Compound  System  Method  Remark  TS Cl···Si distance (bond cleavage) [Å]  abs(ν$_{imag}$) at the TS, rigid slab [cm⁻¹]  net adsorbate charge at the transition state from Bader analysis [e]  ΔE$_{ZPE}$‡ for the forward reaction [eV]
splitting of adsorbed SiClI into adsorbed SiI and one chlorine adatom on the silicon-terminated (210) face of HfSi (axis lengths b < c < a)  -  rev-vdW-DF2  -  2.95  71  -0.87  -0.01
the reaction SiCl4* → SiCl3* + Cl* on Si-terminated tetragonal WSi2(112) precovered with 6.4 Br per nm²  1.24 nm² cell  rev-vdW-DF2  the layer has a lower arrangement that the search missed; the surface itself rearranges; counts from the reactant's rearranged layer; the top may be too high, as its layer is in a higher form than the reactant's  2.14  78  -0.34  -0.02